DFT results

According to r²SCAN, intermetallic CaPd6Bi2 (P-3m1, trigonal) has an occupation n_4d per Pd atom of 9.4, a Pd 4d-band center vs. EF (occupied states) of -2.67 eV, an occupation n_6s per Bi atom of 1.7, a Bi 6s-band center vs. EF (occupied states) of -11.51 eV, an occupation n_6p per Bi atom of 3.4 and a Bi 6p-band center vs. EF (occupied states) of -3.81 eV.
According to r²SCAN, BaBiSbO6 (P-31c, trigonal) has an occupation n_5s per Sb atom of 0.7, an occupied Sb 5s band centre relative to the VBM of -7.01 eV, an occupation n_5p per Sb atom of 1.0, an occupied Sb 5p band centre relative to the VBM of -3.68 eV, an occupation n_2p per O atom of 5.0 and an occupied O 2p band centre relative to the VBM of -1.56 eV.
According to r²SCAN, the cobalt iridium selenide CoIrSe6 (P-1, triclinic) has an occupation n_3d per Co atom of 7.8, a Co 3d-band center vs. EF (occupied states) of -2.18 eV, an occupation n_5d per Ir atom of 7.7, an Ir 5d-band center vs. EF (occupied states) of -3.32 eV, an occupation n_4p per Se atom of 4.2 and a Se 4p-band center vs. EF (occupied states) of -3.95 eV.
According to r²SCAN, RhGeF6 (P-1) has an occupation n_4d per Rh atom of 7.4, an occupied Rh 4d band centre relative to the VBM of -0.83 eV, an occupation n_4s per Ge atom of 0.5, an occupied Ge 4s band centre relative to the VBM of -10.07 eV, an occupation n_4p per Ge atom of 0.7 and an occupied Ge 4p band centre relative to the VBM of -7.27 eV.
At the r²SCAN level, Nd2ONBr (P3m1, trigonal) shows an occupation n_5d per Nd atom of 1.6, an occupied Nd 5d band centre relative to the VBM of -2.27 eV, an occupation n_2p per O atom of 4.8, an occupied O 2p band centre relative to the VBM of -2.80 eV, an occupation n_2p per N atom of 4.0 and an occupied N 2p band centre relative to the VBM of -0.66 eV.
At the r2SCAN+rVV10 level, Hg2TeBr3 (P2_1/c, monoclinic) shows an occupation n_5d per Hg atom of 10, an occupied Hg 5d band centre relative to the VBM of -5.90 eV, an occupation n_5s per Te atom of 1.9, an occupied Te 5s band centre relative to the VBM of -10.85 eV, an occupation n_5p per Te atom of 4.1 and an occupied Te 5p band centre relative to the VBM of -2.40 eV.
At the r²SCAN level, the cerium scandium tungsten oxide CeSc2WO8 (Cmmm, orthorhombic) shows an occupation n_5d per Ce atom of 1.4, an occupied Ce 5d band centre relative to the VBM of -3.26 eV, an occupation n_4f per Ce atom of 0.9, an occupied Ce 4f band centre relative to the VBM of -1.51 eV, an occupation n_3d per Sc atom of 1.1 and an occupied Sc 3d band centre relative to the VBM of -2.84 eV.
According to r²SCAN, VMn2Co (P4/mmm) has an occupation n_3d per V atom of 3.9, a V 3d-band center vs. EF (occupied states) of -1.74 eV, an occupation n_3d per Mn atom of 5.8, a Mn 3d-band center vs. EF (occupied states) of -2.05 eV, an occupation n_3d per Co atom of 7.8 and a Co 3d-band center vs. EF (occupied states) of -1.89 eV.
According to r2SCAN+U+rVV10, the sodium manganese indium chloride NaMnInCl4 (P2_1/m, monoclinic) has an occupation n_3d per Mn atom of 5.2, an occupied Mn 3d band centre relative to the VBM of -3.03 eV, an occupation n_5s per In atom of 1.9, an occupied In 5s band centre relative to the VBM of -1.88 eV, an occupation n_5p per In atom of 0.7 and an occupation n_3p per Cl atom of 5.6.
At the r²SCAN level, Pu3GeC (P6_3/mmc, hexagonal) shows an occupation n_6d per Pu atom of 2.1, an occupation n_5f per Pu atom of 5.3, a Pu 5f-band center vs. EF (occupied states) of -1.31 eV, an occupation n_4s per Ge atom of 1.2, a Ge 4s-band center vs. EF (occupied states) of -8.09 eV and an occupation n_4p per Ge atom of 2.6.
According to r²SCAN, the strontium rhodium carbide SrRhC2 (Amm2, orthorhombic) has an occupation n_4d per Rh atom of 8.2, a Rh 4d-band center vs. EF (occupied states) of -2.70 eV, an occupation n_2p per C atom of 3.3 and a C 2p-band center vs. EF (occupied states) of -4.78 eV.
According to r2SCAN+rVV10, Rb8H3Cl4F (R-3m, rhombohedral) has an occupation n_4p per Rb atom of 6.0, an occupied Rb 4p band centre relative to the VBM of -10.12 eV, an occupation n_1s per H atom of 1.6, an occupied H 1s band centre relative to the VBM of -0.12 eV, an occupation n_3p per Cl atom of 5.8 and an occupied Cl 3p band centre relative to the VBM of -2.27 eV.